Simulation summary

According to DFT-r2SCAN, Ca2SnO4 (Pbam) has a modulus of elasticity in shear of 71 GPa and a Young's modulus E of 181 GPa.

At the DFT-r2SCAN level, YRe₄P₂ (P4₂/mnm, #136) shows a modulus of elasticity in shear of 117 GPa and a Young's modulus E of 306 GPa.

According to DFT-r2SCAN, Hg₇CdGa₁₆O₃₂ (P4̄3m, #215) has a modulus of elasticity in shear of 51 GPa and a Young's modulus E of 139 GPa.

According to DFT-r2SCAN, Mn₃CoNi₂ (P4/mmm, #123) has a modulus of elasticity in shear of 106 GPa and a Young's modulus E of 264 GPa.

According to DFT-r2SCAN, Hf₃CP (Cmcm, #63) has a modulus of elasticity in shear of 114 GPa and a Young's modulus E of 282 GPa.